Simulation summary

Formula	Symmetry	Functional	Energy of mixing from Y2PdZnO6 and Lu2PdZnO6 in the R-3 structure [meV/atom]
YLuPdZnO6	#146	WC	0.576